Simulation summary

## HfSiO4 glass, reaction Si-O + H2S → Si-SH + H-O of one molecule with one Si-O bond, lowest of all such bonds tested
rev-vdW-DF2 on r2SCAN+rVV10 geometries results
remark: barely checked against measurements; a learned potential made the glass; probably about 0.2 eV too low, to judge by coupled cluster on molecules; the search is unsure in glasses with a metal; the molecule may have easier ways to react; the attacked bond doesn't fully break; a higher saddle may lie on the way
transition state energy E_TS (referenced to the free gas and pristine glass): 0.09 eV

## amorphous Nb2O5, reaction Nb-O + H2 → Nb-H + H-O of one molecule with one Nb-O bond, at one 3.99 Å bond picked for a low transition state, with the attacked Nb bonded to 6 O, and the leaving O to 2 Nb at angles of 55° and 167° to the bond
rev-vdW-DF2 on r2SCAN+rVV10 geometries results
remark: barely checked against measurements; a learned potential made the glass; other bonds change too; probably about 0.2 eV too low, to judge by coupled cluster on molecules; the search is unsure in glasses with a metal; reducing the cations instead may be far more favourable; the attacked bond doesn't fully break; counted from a lower form of the glass
transition state energy E_TS (referenced to the free gas and pristine glass): 0.69 eV

## amorphous hydrogenated silicon carbonitride (a-SiCN:H) containing 21 at.% hydrogen (Si46N32C26H28 model), reaction Si-N + H2 → Si-H + H-N of one molecule with one Si-N bond, one representative bond, length 1.81 Å, reacting Si center with 3 N and 1 C neighbors, departing N with 3 Si at 113° and 121° relative to the bond
rev-vdW-DF2 on r2SCAN+rVV10 geometries results
remark: barely checked against measurements; the glass is a bond-switching model; other bonds change too; this glass's gap and easiest reactions may be those of defects; probably about 0.2 eV too low, to judge by coupled cluster on molecules
transition state energy E_TS (referenced to the free gas and pristine glass): 2.49 eV
activation energy relative to the molecule's lowest-energy state next to the bond: 1.87 eV

## Y2Si2O7 glass, reaction Si-O + HF → Si-F + H-O of one molecule with one Si-O bond, one scissile bond (1.57 Å, chosen for a low TS), attacked Si center bound to 4 O, leaving-group O to 1 Si and 2 Y at 125° and 140° to the scissile bond
rev-vdW-DF2 on r2SCAN+rVV10 geometries results
remark: barely checked against measurements; a learned potential made the glass; other bonds change too; probably about 0.2 eV too low, to judge by coupled cluster on molecules; the search is unsure in glasses with a metal; the highest of 2 saddles; the attacked bond doesn't fully break
transition state energy E_TS (referenced to the free gas and pristine glass): 0.17 eV

## SnO2 glass, reaction Sn-O + H2O → Sn-OH + H-O of one molecule with one Sn-O bond, one site picked for a low-lying product, d(Sn–O) = 1.97 Å, ∠Sn–O–Sn = 142°, attacked Sn bound to 5 O, leaving O to 2 Sn
r2SCAN+rVV10 results
remark: barely checked against measurements; a learned potential made the glass; other bonds change too; probably about 0.2 eV too low, to judge by coupled cluster on molecules; the search is unsure in glasses with a metal; the attacked bond doesn't fully break
transition state energy E_TS (referenced to the free gas and pristine glass): -0.39 eV
activation energy relative to the molecule's lowest-energy state next to the bond: 0.41 eV

## HfAl2O5 glass, reaction Hf-O + H2 → Hf-H + H-O of one molecule with one Hf-O bond, bond length 2.07 Å, site chosen for a low product, attacked atom Hf (7 O), leaving atom O (2 Al, 1 Hf, at 103° and 104° to the bond)
r2SCAN on r2SCAN+rVV10 geometries results
remark: barely checked against measurements; a learned potential made the glass; probably about 0.2 eV too low, to judge by coupled cluster on molecules; the search is unsure in glasses with a metal; the attacked bond doesn't fully break; a higher saddle may lie on the way
transition state energy E_TS (referenced to the free gas and pristine glass): 1.71 eV
activation energy relative to the molecule's lowest-energy state next to the bond: 1.05 eV

## amorphous hydrogenated silicon carbide (a-SiC:H) containing 42 at.% hydrogen (Si40C44H60 model), reaction Si-H + H2S → Si-SH + H2 of one molecule with one Si-H bond, lowest of all such bonds tested
r2SCAN+rVV10 results
remark: barely checked against measurements; the glass is a bond-switching model; probably about 0.2 eV too low, to judge by coupled cluster on molecules
transition state energy E_TS (referenced to the free gas and pristine glass): 1.46 eV

## Si4O5N2 glass, reaction Si-O + HCl → Si-Cl + H-O of one molecule with one Si-O bond, attack on Si bonded to 3 O and 1 N, cleaving one 1.63 Å bond to O that bridges 2 Si at 131°, site chosen for low TS energy
PBE0-D3(BJ) on r2SCAN+rVV10 geometries results
remark: barely checked against measurements; a learned potential made the glass; probably about 0.2 eV too low, to judge by coupled cluster on molecules; the attacked bond doesn't fully break
transition state energy E_TS (referenced to the free gas and pristine glass): 0.47 eV
activation energy relative to the molecule's lowest-energy state next to the bond: 0.91 eV

## amorphous Hf2Si2O5N2, reaction Si-O + NH3 → Si-NH2 + H-O of one molecule with one Si-O bond, at one 1.61 Å bond picked for a low product, with the attacked Si bonded to 3 O and 1 N, and the leaving O to 1 Si and 1 Hf at an angle of 97° to the bond
r2SCAN+rVV10 results
remark: barely checked against measurements; a learned potential made the glass; probably about 0.2 eV too low, to judge by coupled cluster on molecules; the search is unsure in glasses with a metal; the highest of 2 saddles
transition state energy E_TS (referenced to the free gas and pristine glass): 1.11 eV

## amorphous InGaZnO4, reaction In-O + NH3 → In-NH2 + H-O of one molecule with one In-O bond, at one 2.19 Å bond picked as typical, with the attacked In bonded to 6 O, and the leaving O to 4 In at angles of 108°, 112° and 139° to the bond
r2SCAN+rVV10 results
remark: barely checked against measurements; a learned potential made the glass; probably about 0.2 eV too low, to judge by coupled cluster on molecules; the search is unsure in glasses with a metal; the attacked bond doesn't fully break
transition state energy E_TS (referenced to the free gas and pristine glass): 2.23 eV
activation energy relative to the molecule's lowest-energy state next to the bond: 1.13 eV

## amorphous silicon oxyfluoride (SiOF) whose F atomic fraction is 7% (represented by Si36F8O68), reaction Si-O + HBr → Si-Br + H-O of one molecule with one Si-O bond, typical-bond average, N = 3
r2SCAN+rVV10 results
remark: barely checked against measurements; the glass is a bond-switching model; probably about 0.2 eV too low, to judge by coupled cluster on molecules; at some sites the attacked bond doesn't fully break
transition state energy E_TS (referenced to the free gas and pristine glass): 1.66 eV
activation energy relative to the molecule's lowest-energy state next to the bond: 1.94 eV

## MgSiO3 glass, reaction Si-O + H2 → Si-H + H-O of one molecule with one Si-O bond, attack at Si with 4 O nearest neighbors, breaking a typical 1.73 Å bond to O, which has 2 Si and 1 Mg neighbors and bond angles of 94° and 158° with that bond
r2SCAN on r2SCAN+rVV10 geometries results
remark: barely checked against measurements; a learned potential made the glass; other bonds change too; probably about 0.2 eV too low, to judge by coupled cluster on molecules; the search is unsure in glasses with a metal; a higher saddle may lie on the way
transition state energy E_TS (referenced to the free gas and pristine glass): 2.69 eV
activation energy relative to the molecule's lowest-energy state next to the bond: 1.54 eV